DFT results

HSE06 on r²SCAN geometries predicts that a Zn atom (bonded to 4 O at 1.91 to 2.12 Å) in amorphous oxide of Ga and Zn in the atomic ratio 2:1 (defect-free, melt-quenched sample 1) (remark: such values missed their lab check; a learned potential made the glass) has a ⁶⁷Zn NMR quadrupolar coupling parameter C_Q of 24.7 MHz.
LAK on r²SCAN geometries predicts that a Zn atom (bonded to 4 O at 1.94 to 2.02 Å) in a-InGaZnO$_4$ model prepared by cooling at 270 K/ps (defect-free, melt-quenched sample 6) (remark: such values missed their lab check; a learned potential made the glass; the sign means little, as η is near 1) has a ⁶⁷Zn NMR quadrupolar coupling parameter C_Q of -18.6 MHz.
HSE06 on r²SCAN geometries gives a Zn atom (with a share of the trapped electrons; neighbours O at 1.86, 2.00 and 2.21 Å; nearest metal In at 2.60 Å; 1.64 Å from the defect) at an O vacancy holding one H (charge -1; as H on metal; the missing O was bonded to 1 In, 1 Ga and 2 Zn; nearest metals Zn at 1.6 Å, In at 2.0 Å, In at 2.2 Å, Zn at 2.3 Å and Ga at 3.0 Å) in amorphous multicomponent oxide with In, Ga and Zn cations in a mole ratio of 4:2:3 (remark: such values missed their lab check; a learned potential made the glass; it may ionize in a larger cell; metals trap two of the electrons, and in HSE06 such forms are almost never as stable as charge +1; the sign means little, as η is near 1) a ⁶⁷Zn NMR quadrupolar coupling parameter C_Q of -27.3 MHz and an electric-field-gradient (EFG) asymmetry η of 0.90.
r2SCAN meta-GGA predicts that a Zn atom (bonded to 4 O at 1.92 to 1.98 Å) in amorphous multicomponent oxide with In, Ga and Zn cations in a mole ratio of 2:1:3 (defect-free, melt-quenched sample 1) (remark: such values missed their lab check; a learned potential made the glass) has a ⁶⁷Zn NMR quadrupolar coupling parameter C_Q of 11.6 MHz and an electric-field-gradient (EFG) asymmetry η of 0.22.